DFT results

r²SCAN gives half-Heusler YNiBi [F-43m] a temperature derivative of the conduction band minimum energy at 300 K without thermal expansion of -0.10 meV/K, a conduction band edge shift due to zero-point motion in a fixed cell of -12 meV and a fixed-lattice ΔE_CBM(300 K) of -34 meV.

r²SCAN gives tetragonal YOF [P4/nmm] a temperature coefficient of the valence band edge at 300 K (fixed lattice) of 0.55 meV/K, a VBM ZPR (fixed lattice) of 355 meV and a VBM renormalization at 300 K without thermal expansion of 441 meV.

r²SCAN gives Sn(SeO3)2 (tin(IV) selenite) [P21/c] a temperature coefficient of the valence band edge at 300 K (fixed lattice) of 0.56 meV/K, a VBM ZPR (fixed lattice) of 274 meV and a VBM renormalization at 300 K without thermal expansion of 390 meV.

r²SCAN gives WSeS (tungsten sulfoselenide) [P-3m1] a temperature coefficient of the valence band edge at 300 K (fixed lattice) of 0.00 meV/K, a VBM ZPR (fixed lattice) of 2 meV and a VBM renormalization at 300 K without thermal expansion of 1 meV.

r²SCAN gives ZnMoTeO6 [P21212] a temperature coefficient of the valence band edge at 300 K (fixed lattice) of 0.56 meV/K, a VBM ZPR (fixed lattice) of 299 meV and a VBM renormalization at 300 K without thermal expansion of 406 meV.

r²SCAN predicts that CuAu-type copper indium sulfide has a temperature derivative of the conduction band minimum energy at 300 K without thermal expansion of -0.06 meV/K, a conduction band edge shift due to zero-point motion in a fixed cell of -20 meV and a fixed-lattice ΔE_CBM(300 K) of -28 meV.

r²SCAN gives Ga3AlO6 [P-1] a temperature derivative of the conduction band minimum energy at 300 K without thermal expansion of -0.24 meV/K, a conduction band edge shift due to zero-point motion in a fixed cell of -162 meV and a fixed-lattice ΔE_CBM(300 K) of -198 meV.

r²SCAN gives CuBe2GaSe4 [I-42m] a temperature coefficient of the valence band edge at 300 K (fixed lattice) of 0.07 meV/K, a VBM ZPR (fixed lattice) of 30 meV and a VBM renormalization at 300 K without thermal expansion of 43 meV.

r²SCAN predicts that Na3LaNd2Te6 [C2/m] has a temperature coefficient of the valence band edge at 300 K (fixed lattice) of 0.21 meV/K, a VBM ZPR (fixed lattice) of 40 meV and a VBM renormalization at 300 K without thermal expansion of 86 meV.

r²SCAN predicts that monoclinic gallium(III) sulfide has a temperature coefficient of the valence band edge at 300 K (fixed lattice) of 0.49 meV/K, a VBM ZPR (fixed lattice) of 97 meV and a VBM renormalization at 300 K without thermal expansion of 203 meV.

r²SCAN gives calcite-type scandium borate a temperature derivative of the conduction band minimum energy at 300 K without thermal expansion of -0.20 meV/K, a conduction band edge shift due to zero-point motion in a fixed cell of -270 meV and a fixed-lattice ΔE_CBM(300 K) of -294 meV.

r²SCAN predicts that ordered In0.75Al0.25N [Cm] has a temperature coefficient of the valence band edge at 300 K (fixed lattice) of 0.15 meV/K, a VBM ZPR (fixed lattice) of 80 meV and a VBM renormalization at 300 K without thermal expansion of 108 meV.

r²SCAN predicts that InS (indium monosulfide) [Pnnm] has a temperature coefficient of the valence band edge at 300 K (fixed lattice) of 0.21 meV/K, a VBM ZPR (fixed lattice) of 41 meV and a VBM renormalization at 300 K without thermal expansion of 85 meV.

r²SCAN predicts that Ga8SbAs7 [F-43m] has a temperature derivative of the conduction band minimum energy at 300 K without thermal expansion of -0.08 meV/K, a conduction band edge shift due to zero-point motion in a fixed cell of -11 meV and a fixed-lattice ΔE_CBM(300 K) of -29 meV.

r²SCAN predicts that dysprosium aluminate perovskite has a temperature coefficient of the valence band edge at 300 K (fixed lattice) of 0.31 meV/K, a VBM ZPR (fixed lattice) of 285 meV and a VBM renormalization at 300 K without thermal expansion of 330 meV.

r²SCAN predicts that Ge(TeO3)2 [P21/c] has a temperature derivative of the conduction band minimum energy at 300 K without thermal expansion of -0.58 meV/K, a conduction band edge shift due to zero-point motion in a fixed cell of -303 meV and a fixed-lattice ΔE_CBM(300 K) of -402 meV.